DFT results

B2GP-PLYP-D3(BJ)//ωB97X-D3(BJ) run on gas-phase ion-pair formation e⁻ + SbH2Ph → SbHPh⁺ + H⁻ + e⁻ (remark: not checked against measurements) finished: reaction threshold energy from thermochemistry at 0 K = 9.44 eV
r2SCAN-D4//ωB97X-D3(BJ) run on electron-attachment-induced cleavage of vapor-phase SiCl(OH)2 into neutral Si(OH)2 and the atomic chlorine anion (remark: not checked against measurements) finished: reaction threshold energy from thermochemistry at 0 K = -0.52 eV
B2GP-PLYP-D3(BJ)//ωB97X-D3(BJ) run on the gas-phase dissociative electron attachment e⁻ + WH → W⁻ + H (remark: not checked against measurements) finished: reaction threshold energy from thermochemistry at 0 K = 1.84 eV
PBE0-D3(BJ)//ωB97X-D3(BJ) run on Cl atom elimination from NHCl2 upon gas-phase electron capture to leave the NHCl⁻ anion (remark: not checked against measurements) finished: reaction threshold energy from thermochemistry at 0 K = 0.89 eV
ωB97M-V//ωB97X-D3(BJ) run on F atom elimination from FeOF2 upon gas-phase electron capture to leave the FeOF⁻ anion (remark: not checked against measurements; unsure, as CCSD(T) disagrees; the double hybrid and the other functionals disagree) finished: reaction threshold energy from thermochemistry at 0 K = 0.89 eV
ωB97M-V//ωB97X-D3(BJ) run on the gas-phase dissociative ionization e⁻ + NiI2 → NiI⁺ + I + 2 e⁻ (remark: not checked against measurements; includes a large, rough spin-orbit shift; a ground state's spin is unsure) finished: reaction threshold energy from thermochemistry at 0 K = 10.82 eV
CCSD(T)//ωB97X-D3(BJ) run on gas-phase dissociative ionization e⁻ + BH(NMe2)2 → BH(NMe2)⁺ + NMe2 + 2 e⁻ (remark: not checked against measurements) finished: reaction threshold energy from thermochemistry at 0 K = 11.19 eV
ωB97M-V//ωB97X-D3(BJ) run on gas-phase dissociative electron attachment e⁻ + GeCl3(NHMe) → GeCl3⁻ + NHMe (remark: not checked against measurements) finished: reaction threshold energy from thermochemistry at 0 K = -0.59 eV
r2SCAN-D4//ωB97X-D3(BJ) run on the gas-phase dissociative ionization e⁻ + WOCl4(PMe3) → WCl4(PMe3)⁺ + O + 2 e⁻ (remark: not checked against measurements) finished: reaction threshold energy from thermochemistry at 0 K = 12.97 eV
B2GP-PLYP-D3(BJ)//ωB97X-D3(BJ) run on the gas-phase dissociative ionization e⁻ + TaF5(C2H4) → TaF5 + C2H4⁺ + 2 e⁻ (remark: not checked against measurements) finished: reaction threshold energy from thermochemistry at 0 K = 10.75 eV
B2GP-PLYP-D3(BJ)//ωB97X-D3(BJ) run on B⁻ production from gas-phase BBr by electron attachment with Br atom loss (remark: not checked against measurements) finished: reaction threshold energy from thermochemistry at 0 K = 4.04 eV
CCSD(T)//ωB97X-D3(BJ) run on gas-phase dissociative ionization e⁻ + GaMe2(SiH3) → GaMe(SiH3) + CH3⁺ + 2 e⁻ (remark: not checked against measurements) finished: reaction threshold energy from thermochemistry at 0 K = 12.97 eV
B2GP-PLYP-D3(BJ)//ωB97X-D3(BJ) run on gas-phase ion-pair formation e⁻ + pyrimidine → C4H3N2⁺ (SMILES [c]1cncnc1) + H⁻ + e⁻ (remark: not checked against measurements) finished: reaction threshold energy from thermochemistry at 0 K = 13.14 eV
ωB97M-V//ωB97X-D3(BJ) run on gas-phase dissociative ionization e⁻ + AlMe2I → AlMe2⁺ + I + 2 e⁻ (remark: not checked against measurements) finished: reaction threshold energy from thermochemistry at 0 K = 9.77 eV
B2GP-PLYP-D3(BJ)//ωB97X-D3(BJ) run on gas-phase electron-impact dissociative ionization e + RhCl2(OH) → RhCl2⁺ + OH + 2e (remark: not checked against measurements; a ground state's spin is unsure) finished: reaction threshold energy from thermochemistry at 0 K = 12.31 eV
ωB97M-V//ωB97X-D3(BJ) run on SiCl3OSiCl2 + Cl⁺ + 2e⁻ channel in the electron ionization of gas-phase (SiCl3)2O, parent molecule: hexachlorodisiloxane (remark: not checked against measurements) finished: reaction threshold energy from thermochemistry at 0 K = 17.87 eV